{"compound": "monoclinic HfO2", "space_group": "No. 14", "system": "nickel on the hafnium site (Ni_Hf), charge 0, spin 1, about C1 symmetry, nucleus: Ni with 6 O at 1.86 to 2.18 Å, part of the defect and with the most spin", "method": "r2SCAN on HSE06 geometries", "remark": "transition-metal guests' couplings missed their lab check; the ground state is unsure; much of the isotropic part may be the PAW potential's error; the orbital term is left out, and may be large", "isotropic ⁶¹Ni hyperfine interaction [MHz]": 21.8}
{"compound": "diamond cubic Si", "space_group": "Fd-3m", "system": "Ni on Si's site, charge -1, spin 1/2, about Cs symmetry, nucleus: Ni with 4 Si at 2.23 to 2.27 Å, part of the defect and with the most spin", "method": "DD-PBE0 on HSE06 geometries", "remark": "transition-metal guests' couplings missed their lab check; not the lowest state that a search found; the ground state is unsure; much of the isotropic part may be the PAW potential's error; the orbital term is left out, and may be large", "isotropic ⁶¹Ni hyperfine interaction [MHz]": 15.4}
{"compound": "GaN", "system": "interstitial nickel (Ni_i), charge +2, spin 1, about C3v symmetry, nucleus: Ni with 6 N at 2.08 to 2.33 Å and 6 Ga at 2.29 to 2.63 Å, part of the defect and with the most spin", "method": "PBEsol on HSE06 geometries", "remark": "transition-metal guests' couplings missed their lab check; much of the isotropic part may be the PAW potential's error; the orbital term is left out, and may be large", "isotropic ⁶¹Ni hyperfine interaction [MHz]": 45.4}
{"compound": "4H-SiC", "space_group": "No. 186", "system": "nickel on the silicon site (Ni_Si), 4H polytype, charge 0, spin 1, on the hexagonal site of Si, about Cs symmetry, nucleus: Ni with 4 C at 1.95 to 1.97 Å, part of the defect and with the most spin", "method": "r2SCAN on HSE06 geometries", "remark": "transition-metal guests' couplings missed their lab check; much of the isotropic part may be the PAW potential's error; the orbital term is left out, and may be large", "isotropic ⁶¹Ni hyperfine interaction [MHz]": 30.6}
{"compound": "bixbyite In2O3", "system": "nickel on the indium site (Ni_In), charge 0, spin 1/2, on the In site with 6 O at a mean 2.18 Å, about Ci symmetry, nucleus: Ni with 6 O at 1.96 to 2.18 Å, part of the defect and with the most spin", "method": "DD-PBE0 on HSE06 geometries", "remark": "transition-metal guests' couplings missed their lab check; much of the isotropic part may be the PAW potential's error; the orbital term is left out, and may be large", "isotropic ⁶¹Ni hyperfine interaction [MHz]": 39.2}